DFT results

compound; symmetry; case; functional; result; expt.
BaInP; #62; -; r2SCAN; "density 5.17 g/cm³; energy above competing phases 133 meV/atom; cohesive energy 3.44 eV/atom"; -
Ca2Ge2Ni3; #51; -; r2SCAN; "density 5.35 g/cm³; energy above competing phases -5 meV/atom; cohesive energy 4.21 eV/atom; states at Fermi level 0.56 per eV per atom"; -
Al2Fe3Ga; #194; -; r2SCAN; "density 6.07 g/cm³; energy above competing phases 82 meV/atom; cohesive energy 4.13 eV/atom; states at Fermi level 0.61 per eV per atom"; -
Ruddlesden-Popper strontium orthotitanate; -; -; r2SCAN; "density 5.01 g/cm³; energy above competing phases -11 meV/atom; cohesive energy 6.15 eV/atom"; density 4.7 g/cm³
FeIn7V8O28; C2; -; r2SCAN+U; density 4.90 g/cm³; -
chalcopyrite As2BeGe; -; -; r2SCAN+rVV10; "density 4.90 g/cm³; energy above competing phases -65 meV/atom; cohesive energy 3.76 eV/atom"; -
BIn7Se20; #8; -; r2SCAN+rVV10; "density 5.27 g/cm³; energy above competing phases 68 meV/atom; cohesive energy 3.19 eV/atom"; -
B2 RhY; -; -; LDA; "density 8.47 g/cm³; energy above competing phases -66 meV/atom; states at Fermi level 0.47 per eV per atom"; -
IrNiSi; #216; -; r2SCAN; "density 11.49 g/cm³; energy above competing phases -10 meV/atom; cohesive energy 6.06 eV/atom; states at Fermi level 0.39 per eV per atom"; -
pyrochroite Mn(OH)2; P-3m1; -; r2SCAN+U+rVV10; "density 3.38 g/cm³; energy above competing phases -24 meV/atom"; density 3.258 g/cm³
GeSb4Se7; #164; -; r2SCAN+D4; "density 5.81 g/cm³; energy above competing phases 28 meV/atom"; -
OSc2Sn2Sr2; #139; -; vdW-DF3-opt2; "density 4.99 g/cm³; energy above competing phases -52 meV/atom; states at Fermi level 0.11 per eV per atom"; -
Mg2SnTm; #123; -; r2SCAN+rVV10; "density 6.09 g/cm³; energy above competing phases 32 meV/atom; states at Fermi level 0.29 per eV per atom"; -
Cu2Ga2Pa; #129; -; r2SCAN-L; "density 9.80 g/cm³; states at Fermi level 0.65 per eV per atom"; -
PbPtS; #198; -; r2SCAN; "density 11.70 g/cm³; energy above competing phases 54 meV/atom; cohesive energy 4.28 eV/atom"; -
Al15As16InS48; #8; -; optB86b-vdW; "density 3.13 g/cm³; energy above competing phases 45 meV/atom"; -
güggenite (Cu2MgO3); -; -; r2SCAN; "density 5.54 g/cm³; energy above competing phases 35 meV/atom; cohesive energy 4.47 eV/atom"; -
AgN2Ti4; #63; -; r2SCAN; "density 6.08 g/cm³; energy above competing phases 113 meV/atom; cohesive energy 5.59 eV/atom; states at Fermi level 0.44 per eV per atom"; -
B16Co7O32Zn; #5; -; r2SCAN+U; "density 4.37 g/cm³; energy above competing phases 48 meV/atom"; -
La7Nb24O72Tm; #8; no spin; r2SCAN; density 5.16 g/cm³; -
Fe7Ta6; #160; -; r2SCAN; "density 13.07 g/cm³; cohesive energy 6.24 eV/atom; states at Fermi level 0.524 per eV per atom"; -
FeGaLa2O6; #14; -; r2SCAN; "density 6.89 g/cm³; energy above competing phases 15 meV/atom; cohesive energy 6.10 eV/atom"; -
Nb8O48Sb7Ti8Tl; #1; -; r2SCAN; "density 5.52 g/cm³; energy above competing phases 36 meV/atom; cohesive energy 6.01 eV/atom"; -
SiTaZr; #62; -; PBEsol; "density 9.47 g/cm³; energy above competing phases -28 meV/atom; states at Fermi level 0.63 per eV per atom"; -